- TaVO5 (P21/m), freestanding sheet, 1 layer: PBEsol electron affinity 6.74 eV